DFT results

[AM05] AlGaNAs [P222_1, orthorhombic], (010) plane strained biaxially by -1% (remark: doubtful: the average over energy may be far from the value at the Fermi level itself, and can even change the other way): density of states within about 0.2 eV of the Fermi level = 0.174 states/eV per atom